DFT results

At the hybrid DFT (HSE06) level, Sb2SiO5 (space group Cmc21) shows a volume of 20.3 Å³/atom. At the DFT (r2SCAN) level, TlMgI3 (space group Pnma) shows a volume of 36.5 Å³/atom. According to DFT (r2SCAN), Ta9Au2 (space group I4/mmm) has a volume of 17.8 Å³/atom. According to DFT (r2SCAN), Ba3Ca2Si2N6 (space group C2/c) has a volume of 17.2 Å³/atom. According to r2SCANh, Sr4La2Bi2Mg3NiTa2Sb2O24 (space group P-1) has a volume of 12.6 Å³/atom. According to DFT (r2SCAN), Ti4ReN5 (space group I4/m) has a volume of 9.6 Å³/atom. At the DFT (r2SCAN) level, LuZr19Sb12N3Br (space group P312) shows a volume of 20.7 Å³/atom. According to DFT (r2SCAN), Sr4UON4 (space group I4/m) has a volume of 17.4 Å³/atom.